Simulation summary

With DFT (LDA), we obtain for the (100) surface of HfNiGeSi in Pmn21 (3.9 Å film) (remark: doubtful: it includes the strain energy of another functional's geometry) a surface formation energy of 1.6 J m-2. Calculations on the (10-10) surface of NiAs-type CrSb in P63/mmc (10.3 Å film) with DFT-PBEsol yield a WF of 4.9 eV. Calculations on a (110) slab of aluminum nitride (thickness ≈ 11 Å) with DFT-PBE yield an E_vac − E_CBM of 3.0 eV. Calculations on a sheet of In2AsBi with DFT-r2SCAN yield a density of states N(E) averaged over approximately E_F ± 0.4 eV of 0.242 states/eV per atom. Calculations on indium substituting for platinum in TaPtSe4 in P-3m1 (1-in-4 replacement) with DFT-r2SCAN (remark: doubtful: it includes the strain energy of another functional's geometry) yield a ΔE_sub of 0.5 eV. Calculations on Sn3ZnO4 in Cmmm with DFT-r2SCAN yield a mass per unit volume of 7.086 g cm⁻³, a mean NN distance of 2.283 angstrom, a cell parameter a of 7.626 angstrom, a b-axis length of 9.435 angstrom, a cell parameter along the c axis of 3.163 angstrom and a Sn–neighbour distance averaged over the 6 closest atoms of 2.535 angstrom. Calculations on Ni2Cu5 in C2/m with DFT-PBEsol yield a heat of formation of 0.0 eV/atom. With rev-vdW-DF2, we obtain for a two-dimensional crystal of silver nitrite in Imm2 (number of layers: 3) an E_vac − E_CBM of 6.0 eV. With PBE+D3(BJ), we obtain for a neutral Cl vacancy (site 2 of 2) in AlCl3 in C2/m (under +2.4% of biaxial strain in the (001) plane, 32-atom cell, Cl-rich) a formation enthalpy of 4.2 eV. Calculations on ordered W0.5Mo0.5Si2 in C2/m with MACE-MPA-0 (machine-learned potential) yield a min. optical phonon freq. at Γ (imag. as negative) of 150.0 1/cm. With SevenNet-l3i5 (machine-learned potential), we obtain for a neutral Nb vacancy (6-fold site) in TaNbCN in P3 (36-atom cell, from the pure elements) a formation enthalpy of 4.9 eV. With rev-vdW-DF2, we obtain for a two-dimensional crystal of GST124 in R3m (1 layer thick) a cleavage energy of 0.4 J m-2. Calculations on the (0 0 1) facet of InScO3 in C2/m (film thickness 6.6 Å) with DFT-PBE yield an ionisation energy of 6.4 eV. With PBE+D3, we obtain for the (11-20) facet of CaCd2As2 in P-3m1 (film thickness 6.7 Å) an ionisation energy of 4.4 eV. With DFT (LDA), we obtain for a sheet of BiSbSeTe2 in R3m (1 layer) (remark: doubtful) an E_vac − E_CBM of 4.7 eV. Calculations on Si4Ge3C in P-42m (-3% biaxial strain in the (001) plane) with WC yield a density of states N(E) averaged over approximately E_F ± 0.4 eV of 0.117 states/eV per atom.